Crystal  Case  Method  Remark  Initial-state O 1s binding energy relative to the average for oxygen in the defect-free film [eV]  O 1s binding energy shift in the initial-state approximation, relative to the same atom without the defect [eV]
a-InGaZnO4 model prepared by cooling at 270 K/ps  O atom (bonded to 1 In, 1 Ga and 1 Zn; 3.31 Å from the defect) at interstitial H (charge -1; as H on metal; nearest metals Ga at 1.6 Å, Ga at 2.0 Å, In at 2.6 Å, Zn at 3.5 Å and Zn at 3.5 Å)  r2SCAN meta-GGA  not checked against measurements; a learned potential made the glass; usually not the lowest form at this charge; without the cell's charged background, about 0.2 eV higher per unit of positive charge; with the core hole its sign may differ  -0.41  -0.01